Computed values

Crystal; Case; Theory; Remark; Result
Y on Nb's site in amorphous NbN; mean over sites; r2SCAN meta-GGA; "not checked against measurements; a learned potential made the glass; sites were chosen for an easy hop of the host's atom"; "solute–vacancy binding energy for an adjacent Nb vacancy (positive = attraction) 0.54 eV; migration barrier into a neighboring Nb vacancy 0.61 eV; Q − Q_self for the vacancy hop, with Nb as the self-diffusing atom (barrier difference less binding) -1.35 eV"
Nb-site P in amorphous Ni60Nb40; mean across local environments, one per site; r2SCAN meta-GGA; "not checked against measurements; a learned potential made the glass; some hops differ from the host atom's; only 1 site gave a value; sites were chosen for an easy hop of the host's atom"; solute–vacancy binding energy for an adjacent Nb vacancy (positive = attraction) 0.08 eV